Pca2₁ ZrO2 with 6.25% Er on cation sites, compensated by vacancies on 1.56% of O sites, biaxially strained (-2%) (111) film, one Zr30Er2O63 special quasi-random supercell, monodomain state, direction 1 the long axis and direction 3 the polar axis, with P measured from fluorite by GGA-PBEsol (remark: not checked against measurements) → elastic constant C11 385 GPa, elastic constant C22 375 GPa, elastic constant C33 366 GPa, elastic constant C23 133 GPa, elastic constant C13 137 GPa, elastic constant C12 172 GPa
polar orthorhombic (Pca21) ZrO2 with Si on 6.25% of the cation sites and uncompensated vacancies on 3.12% of the O sites, stress-free, one quasi-random Zr30Si2O62 cell, single domain, axis 1 the long one and 3 along the polarization as counted from fluorite by GGA-PBEsol (remark: not checked against measurements) → elastic constant C11 320 GPa, elastic constant C22 358 GPa, elastic constant C33 360 GPa, elastic constant C23 129 GPa, elastic constant C13 109 GPa, elastic constant C12 127 GPa
wurtzite AlN alloyed with Hf at 8.33% of the metal sites and C at 8.33% of the non-metal sites, no applied stress, one SQS realization with cell contents Al44Hf4C4N44, uniformly poled (one domain) by r²SCAN (remark: not checked against measurements) → elastic constant C11 377 GPa, elastic constant C12 150 GPa, elastic constant C13 108 GPa, elastic constant C33 339 GPa, elastic constant C44 124 GPa
Pca2₁ HfO2 with 12.5% Al on cation sites, compensated by vacancies on 3.12% of O sites, at zero stress, single quasirandom Hf28Al4O62 supercell without domain walls, tensor axes: 1 long axis, 3 along P (P = 0 in fluorite) by r²SCAN (remark: not checked against measurements; a more distorted form of the stress-free polar phase is lower) → elastic constant C11 248 GPa, elastic constant C22 372 GPa, elastic constant C33 339 GPa, elastic constant C23 122 GPa, elastic constant C13 52 GPa, elastic constant C12 111 GPa
wurtzite AlN alloyed with Mg and Ta at 16.7% and 8.33% of the cation sites, respectively, (0001) film, equibiaxial strain +2%, one SQS realization (Al36Mg8Ta4N48), single polarization domain by r²SCAN+rVV10 (remark: not checked against measurements) → elastic constant C11 312 GPa, elastic constant C12 112 GPa, elastic constant C13 111 GPa, elastic constant C33 226 GPa, elastic constant C44 113 GPa
wurtzite AlN containing 8.33 at.% gadolinium relative to total cations, (0001) film, equibiaxial strain 0%, one SQS realization (Al44Gd4N48), single polarization domain by r²SCAN+rVV10 (remark: not checked against measurements) → elastic constant C11 354 GPa, elastic constant C12 140 GPa, elastic constant C13 114 GPa, elastic constant C33 334 GPa, elastic constant C44 107 GPa
wurtzite GaN with Mg on 8.33% of the cation sites and Hf on 8.33% of the cation sites, (0001) film at 0% biaxial strain, one quasi-random Ga40Mg4Hf4N48 cell, single domain by r²SCAN+rVV10 (remark: not checked against measurements) → elastic constant C11 324 GPa, elastic constant C12 136 GPa, elastic constant C13 107 GPa, elastic constant C33 323 GPa, elastic constant C44 86 GPa
polar o-ZrO2 co-doped on the cation sublattice with La (6.25%) and Ta (6.25%), biaxially strained (0%) (001) film, one Zr28La2Ta2O64 special quasi-random supercell, monodomain state, direction 1 the long axis and direction 3 the polar axis, with P measured from fluorite by r²SCAN+rVV10 (remark: not checked against measurements) → elastic constant C11 343 GPa, elastic constant C22 375 GPa, elastic constant C33 355 GPa, elastic constant C23 128 GPa, elastic constant C13 105 GPa, elastic constant C12 138 GPa
wurtzite GaN alloyed with Zn and Hf at 4.17% and 4.17% of the cation sites, respectively, no applied stress, one SQS realization with cell contents Ga44Zn2Hf2N48, uniformly poled (one domain) by GGA-PBEsol (remark: not checked against measurements) → elastic constant C11 327 GPa, elastic constant C12 129 GPa, elastic constant C13 99 GPa, elastic constant C33 353 GPa, elastic constant C44 86 GPa
wurtzite GaN containing 33.3 at.% indium relative to total cations, (0001) film, equibiaxial strain +2%, one SQS realization (Ga32In16N48), single polarization domain by DFT-LDA (remark: not checked against measurements) → elastic constant C11 279 GPa, elastic constant C12 103 GPa, elastic constant C13 93 GPa, elastic constant C33 296 GPa, elastic constant C44 79 GPa
wurtzite GaN with Mg on 8.33% of the cation sites and Ti on 8.33% of the cation sites, (0001) film at +2% biaxial strain, one quasi-random Ga40Mg4Ti4N48 cell, single domain by GGA-PBEsol (remark: not checked against measurements) → elastic constant C11 284 GPa, elastic constant C12 103 GPa, elastic constant C13 92 GPa, elastic constant C33 282 GPa, elastic constant C44 86 GPa
wurtzite AlN alloyed with Mg and Ti at 25% and 25% of the cation sites, respectively, no applied stress, one SQS realization with cell contents Al24Mg12Ti12N48, uniformly poled (one domain) by HSE (remark: not checked against measurements) → elastic constant C11 304 GPa, elastic constant C12 137 GPa, elastic constant C13 123 GPa, elastic constant C33 214 GPa, elastic constant C44 98 GPa
wurtzite AlN alloyed with In and La at 12.5% and 12.5% of the cation sites, respectively, no applied stress, one SQS realization with cell contents Al36In6La6N48, uniformly poled (one domain) by HSE (remark: not checked against measurements) → elastic constant C11 293 GPa, elastic constant C12 126 GPa, elastic constant C13 106 GPa, elastic constant C33 292 GPa, elastic constant C44 82 GPa
polar orthorhombic HfO2 with Ti substituting for 6.25% of the cations, at zero stress, single quasirandom Hf30Ti2O64 supercell without domain walls, tensor axes: 1 long axis, 3 along P (P = 0 in fluorite) by GGA-PBEsol (remark: not checked against measurements) → elastic constant C11 363 GPa, elastic constant C22 390 GPa, elastic constant C33 383 GPa, elastic constant C23 124 GPa, elastic constant C13 103 GPa, elastic constant C12 137 GPa
wurtzite GaN with Y on 4.17% of the cation sites, stress-free, one quasi-random Ga46Y2N48 cell, single domain by GGA-PBEsol (remark: not checked against measurements) → elastic constant C11 323 GPa, elastic constant C12 127 GPa, elastic constant C13 99 GPa, elastic constant C33 347 GPa, elastic constant C44 85 GPa
wurtzite Al0.67Sc0.33N with In on 4.17% of the cation sites, stress-free, one quasi-random Al30Sc16In2N48 cell, single domain by HSE (remark: not checked against measurements) → elastic constant C11 308 GPa, elastic constant C12 148 GPa, elastic constant C13 132 GPa, elastic constant C33 207 GPa, elastic constant C44 101 GPa
yttrium- and scandium-doped Pca2_1 Hf0.5Zr0.5O2 with the two dopants on 3.12% and 3.12% of the cation sites respectively and 1.56% of the O sites vacant for charge compensation, at zero stress, single quasirandom Hf15Zr15YScO63 supercell without domain walls, tensor axes: 1 long axis, 3 along P (P = 0 in fluorite) by r²SCAN+rVV10 (remark: not checked against measurements) → elastic constant C11 378 GPa, elastic constant C22 390 GPa, elastic constant C33 387 GPa, elastic constant C23 130 GPa, elastic constant C13 117 GPa, elastic constant C12 151 GPa
wurtzite Al0.75Sc0.25N alloyed with Ti at 8.33% of the metal sites and C at 8.33% of the non-metal sites, no applied stress, one SQS realization with cell contents Al32Sc12Ti4C4N44, uniformly poled (one domain) by HSE (remark: not checked against measurements) → elastic constant C11 321 GPa, elastic constant C12 154 GPa, elastic constant C13 132 GPa, elastic constant C33 218 GPa, elastic constant C44 110 GPa
polar orthorhombic ZrO2 with Ti substituting for 6.25% of the cations, at zero stress, single quasirandom Zr30Ti2O64 supercell without domain walls, tensor axes: 1 long axis, 3 along P (P = 0 in fluorite) by r²SCAN (remark: not checked against measurements) → elastic constant C11 279 GPa, elastic constant C22 364 GPa, elastic constant C33 364 GPa, elastic constant C23 109 GPa, elastic constant C13 67 GPa, elastic constant C12 95 GPa
aluminum- and cerium-doped Pca2_1 HfO2 with the two dopants on 12.5% and 6.25% of the cation sites respectively and 3.12% of the O sites vacant for charge compensation, at zero stress, single quasirandom Hf26Al4Ce2O62 supercell without domain walls, tensor axes: 1 long axis, 3 along P (P = 0 in fluorite) by r²SCAN+rVV10 (remark: not checked against measurements) → elastic constant C11 331 GPa, elastic constant C22 354 GPa, elastic constant C33 349 GPa, elastic constant C23 114 GPa, elastic constant C13 96 GPa, elastic constant C12 125 GPa
wurtzite AlN alloyed with Ca and Hf at 16.7% and 16.7% of the cation sites, respectively, (0001) film, equibiaxial strain -3%, one SQS realization (Al32Ca8Hf8N48), single polarization domain by DFT-LDA (remark: not checked against measurements) → elastic constant C11 284 GPa, elastic constant C12 147 GPa, elastic constant C13 131 GPa, elastic constant C33 283 GPa, elastic constant C44 59 GPa
wurtzite GaN alloyed with Mg and Zr at 16.7% and 16.7% of the cation sites, respectively, no applied stress, one SQS realization with cell contents Ga32Mg8Zr8N48, uniformly poled (one domain) by HSE (remark: not checked against measurements) → elastic constant C11 286 GPa, elastic constant C12 130 GPa, elastic constant C13 109 GPa, elastic constant C33 245 GPa, elastic constant C44 81 GPa
polar orthorhombic ZrO2 with C substituting for 3.12% of the cations, at zero stress, single quasirandom Zr31CO64 supercell without domain walls, tensor axes: 1 long axis, 3 along P (P = 0 in fluorite) by GGA-PBEsol (remark: not checked against measurements) → elastic constant C11 345 GPa, elastic constant C22 355 GPa, elastic constant C33 358 GPa, elastic constant C23 122 GPa, elastic constant C13 111 GPa, elastic constant C12 135 GPa
wurtzite Ga0.75Sc0.25N containing 2.08 at.% indium relative to total cations, no applied stress, one SQS realization with cell contents Ga35Sc12InN48, uniformly poled (one domain) by r²SCAN+rVV10 (remark: not checked against measurements) → elastic constant C11 298 GPa, elastic constant C12 141 GPa, elastic constant C13 120 GPa, elastic constant C33 268 GPa, elastic constant C44 80 GPa